{"formula": "tetragonal Ga5HfY2", "sg": "I4mm", "xc": "PET-OMat-S (machine-learned potential)", "remark": "without LO-TO splitting", "ω_max(Γ) [cm-1]": 229}
{"formula": "rhombohedral InPd2", "sg": "R3m", "xc": "HSE06 hybrid DFT", "remark": "without LO-TO splitting", "ω_max(Γ) [cm-1]": 206}
{"formula": "NaCl-type magnesium telluride", "case": "+3% biaxial strain in the (111) plane", "xc": "r2SCAN meta-GGA", "remark": "without LO-TO splitting", "ω_max(Γ) [cm-1]": 120, "measured": "unstrained MgTe (phase not stated): zone-centre TO phonon = 235 cm⁻¹ (300 K, Raman spectroscopy)"}
{"formula": "Rb2YScSe4", "sg": "P2/m", "case": "+1.2% uniaxial strain along [001]", "xc": "AM05", "V/N [Å³ per atom]": 28.9}
{"formula": "tetragonal AuCuRh8", "sg": "P4/m", "xc": "PET-MAD-S 1.6 (machine-learned potential)", "formation energy from the elements [eV per atom]": 0.04}
{"formula": "trigonal AuCoCu", "sg": "P3m1", "case": "+3% biaxial strain in the (11-20) plane, other dimensions held", "xc": "HISS", "calculated E_gap [eV]": 0.00}
{"formula": "tetragonal Ag4Si", "sg": "I-42m", "xc": "r2SCAN meta-GGA", "lowest q = 0 optical phonon frequency ν_opt (minus sign if imaginary) [cm-1]": 47.97}
{"formula": "rhombohedral Ag3NO3S", "sg": "R3c", "xc": "r2SCAN meta-GGA", "conduction-band effective mass [m_0]": 0.64}
{"formula": "monoclinic FMgO2Sb", "sg": "P21/m", "case": "+1% uniaxial strain along [001]", "xc": "r²SCANh", "calculated E_gap [eV]": 4.41}
{"formula": "cubic PtGe2 (platinum digermanide)", "sg": "Fm-3m", "xc": "r2SCAN meta-GGA", "lowest q = 0 optical phonon frequency ν_opt (minus sign if imaginary) [cm-1]": 162.4, "average distance an electron travels between collisions at room temperature [nm]": 6.495}
{"formula": "Ta2MoN3", "sg": "R32", "case": "+2% uniaxial strain along [0001]", "xc": "HSE06 hybrid DFT", "remark": "without LO-TO splitting", "ω_max(Γ) [cm-1]": 586}
{"formula": "Y2C electride", "sg": "R-3m", "xc": "r2SCAN meta-GGA", "lowest q = 0 optical phonon frequency ν_opt (minus sign if imaginary) [cm-1]": 129.7}
{"formula": "SrPtMg2Si", "sg": "I4mm", "xc": "DFT (PBEsol)", "formation energy from the elements [eV per atom]": -0.59}
{"formula": "orthorhombic AuGeSr2", "sg": "Amm2", "xc": "PET-OMAD-S (machine-learned potential)", "remark": "without LO-TO splitting", "ω_max(Γ) [cm-1]": 178}
{"formula": "cubic F6K2MgZn", "sg": "Fm-3m", "xc": "vdW-DF3-opt1", "remark": "without LO-TO splitting", "ω_max(Γ) [cm-1]": 526}
{"formula": "cubic CuGaIrMg", "sg": "F-43m", "xc": "SG4", "N(E) within ~0.2 eV of E_F [states/eV per atom]": 0.372, "Fermi-surface average of v_F [10⁵ m/s]": 7.862, "arithmetic mean of the Voigt and Reuss shear moduli [GPa]": 33.51, "VRH Young's modulus [GPa]": 93.69, "elastic stiffness constant C11 [GPa]": 159.0, "elastic stiffness constant C12 [GPa]": 149.5}